| Formula | Symmetry | System | Theory | Result |
|---|---|---|---|---|
| CaPdAl$_6$ | P4/mmm, no. 123 | under biaxial strain of -2.4% in the (001) plane | HSE | density of electronic states g(E) within roughly 0.2 eV on either side of the Fermi level 0.243 states/eV per atom; half-trace of the in-plane stress tensor (compression negative) -1.801 GPa |
| ScTiN | P-6m2, no. 187 | - | r²SCAN+D3(BJ)-ATM | density of electronic states g(E) within roughly 0.2 eV on either side of the Fermi level 0.402 states/eV per atom |
| Zr$_4$Si$_2$CN | P-3m1, no. 164 | under biaxial strain of -0.75% in the (0001) plane | LDA | density of electronic states g(E) within roughly 0.2 eV on either side of the Fermi level 0.340 states/eV per atom; strain energy 1.457 meV/atom; half-trace of the in-plane stress tensor (compression negative) -2.145 GPa |
| Ti3MnFe2 | P4/mmm | - | SCAN | density of electronic states g(E) within roughly 0.2 eV on either side of the Fermi level 0.478 states/eV per atom; spin polarisation in the vicinity of the Fermi level -55.12 %; maximum local spin moment 0.932 Bohr magnetons |
| NbPt$_2$ | Immm, no. 71 | under biaxial strain of -0.8% in the (001) plane | WC | density of electronic states g(E) within roughly 0.2 eV on either side of the Fermi level 0.526 states/eV per atom; mean Fermi speed 6.292 10⁵ m/s |
| Nb6WZn | I4/mmm | - | r²SCAN+SOC | density of electronic states g(E) within roughly 0.2 eV on either side of the Fermi level 1.044 states/eV per atom |
| Pt$_2$Cu$_2$Al | I4/mmm, no. 139 | - | MS0 | density of electronic states g(E) within roughly 0.2 eV on either side of the Fermi level 0.221 states/eV per atom |
| Sn$_7$Ge | Cm, no. 8 | - | vdW-DF-cx | density of electronic states g(E) within roughly 0.2 eV on either side of the Fermi level 0.088 states/eV per atom |
| WMoIrPt | Pmmm, no. 47 | - | HSE | density of electronic states g(E) within roughly 0.2 eV on either side of the Fermi level 0.331 states/eV per atom; mean Fermi speed 8.005 10⁵ m/s |
| nickel(II) telluride | R3m, no. 160 | fixed PdTe cell | optB88-vdW | density of electronic states g(E) within roughly 0.2 eV on either side of the Fermi level 0.758 states/eV per atom |
| Cu$_2$VS$_4$ | P-42m, no. 111 | under biaxial strain of +2.4% in the (001) plane | mBEEF | density of electronic states g(E) within roughly 0.2 eV on either side of the Fermi level 0.792 states/eV per atom |
| Pt$_3$Au$_2$ | P-3m1, no. 164 | - | r²SCAN+SOC | density of electronic states g(E) within roughly 0.2 eV on either side of the Fermi level 0.871 states/eV per atom |
| BaGa3Al | I4mm | - | MS2 | density of electronic states g(E) within roughly 0.2 eV on either side of the Fermi level 0.284 states/eV per atom |
| Sr$_2$Rh | Fm-3m, no. 225 | - | MS2 | density of electronic states g(E) within roughly 0.2 eV on either side of the Fermi level 0.957 states/eV per atom; mean Fermi speed 3.304 10⁵ m/s |
| Ba2RuZnN | P4/mmm | - | HSE | density of electronic states g(E) within roughly 0.2 eV on either side of the Fermi level 0.476 states/eV per atom; G$_H$ 29.25 GPa; modulus of elasticity (Hill average) 75.40 GPa; second-order elastic constant C$_{11}$ 97.53 GPa; second-order elastic constant C$_{12}$ 13.15 GPa; second-order elastic constant C$_{13}$ 25.72 GPa |
| Pt$_3$Cd | Pm-3m, no. 221 | +1.6% biaxial strain in (001), no Poisson relaxation | r²SCAN+SOC | density of electronic states g(E) within roughly 0.2 eV on either side of the Fermi level 0.911 states/eV per atom; mean Fermi speed 3.746 10⁵ m/s; strain energy 10.92 meV/atom; half-trace of the in-plane stress tensor (compression negative) 6.486 GPa |